DFT results

According to r2SCAN, ordered Sn0.5Ge0.25Si0.25 (P3m1) has a lattice parameter a of 4.278 angstrom and a length of lattice vector c of 14.14 angstrom.

At the r2SCAN level, zirconium at the yttrium position in C15 YIr2 (Fd-3m) (12.5% Zr substitution) shows a lattice parameter a of 7.529 angstrom, a mean distance between the dopant and its 16 nearest neighbours of 3.125 angstrom and a relative change in volume per atom of -0.762 %.

According to PBEsol, Sb substituting for W in WMoN2 (Pmm2) (1 in 8) has a lattice parameter a of 2.871 angstrom, a unit-cell edge length b of 2.900 angstrom, a length of lattice vector c of 4.961 angstrom, a mean distance between the dopant and its 6 nearest neighbours of 2.368 angstrom and a relative change in volume per atom of 3.024 %.

According to r2SCAN, Zr3CN (R-3) has a lattice parameter a of 5.697 angstrom and a length of lattice vector c of 15.97 angstrom.

According to LDA, Nb4CN3 (Cmm2) has a lattice parameter a of 5.662 angstrom, a unit-cell edge length b of 5.885 angstrom and a length of lattice vector c of 5.092 angstrom.

At the PBE level, WMo6 (C2/m) shows a lattice parameter a of 9.489 angstrom, a unit-cell edge length b of 4.471 angstrom, a length of lattice vector c of 5.245 angstrom, a crystal density of 11.40 g/cm3, a mean NN distance of 2.736 angstrom and a ∠(a, c) of the conventional cell of 95.80 °.

At the LDA level, Mg2Cu3Ag (R-3m) shows a lattice parameter a of 4.876 angstrom and a length of lattice vector c of 12.72 angstrom.

According to rev-vdW-DF2, silicon at the boron position (site 1 of 2) in BN (P-6m2) (site fraction 1/18) has a lattice parameter a of 2.527 angstrom, a length of lattice vector c of 6.813 angstrom, a mean distance between the dopant and its 3 nearest neighbours of 1.704 angstrom and a relative change in volume per atom of 6.491 %.

At the r2SCAN level, tungsten at the hafnium position in Hf2CN (R-3m) (site fraction 1/14) shows a lattice parameter a of 3.223 angstrom, a length of lattice vector c of 15.81 angstrom, a mean distance between the dopant and its 6 nearest neighbours of 2.283 angstrom and a relative change in volume per atom of -1.023 %.

At the PBE level, substitutional zinc in Ni (I4/mmm) (biaxial ε∥ = +1.5% on (001), 3.7% Zn) shows a lattice parameter a of 2.525 angstrom, a length of lattice vector c of 3.472 angstrom, a mean distance between the dopant and its 12 nearest neighbours of 2.516 angstrom and a relative change in volume per atom of 0.560 %.

According to r2SCAN, B2 ZnAu has a lattice parameter a of 3.151 angstrom. In the lab, it shows a = 3.12 Å (B2).

At the PBEsol level, HfGeSi4N8 (I-4) shows a lattice parameter a of 6.764 angstrom and a length of lattice vector c of 6.602 angstrom.